| compound | space group | method | remark | energy of mixing from ZrNiBi and ZrPdBi in the Pmma structure [meV/atom] |
|---|---|---|---|---|
| Bi2PdNiZr2 | Pmm2 | vdW-DF2 | doubtful: it includes the strain energy of another functional's geometry | 16.32 |